Simulation summary

crystal; space group; system; theory; remark; lattice thermal conductivity within one 100 nm grain (a) [W/(m K)]; lattice thermal conductivity within one 100 nm grain (b) [W/(m K)]; lattice thermal conductivity within one 100 nm grain (c) [W/(m K)]
AlMn3Te6; Pm; 300 K; r2SCAN+rVV10; "metallic, and in good metals electrons carry most of the heat; the lattice part leaves out scattering by electrons, so may be too high"; 0.96; 2.0; 0.60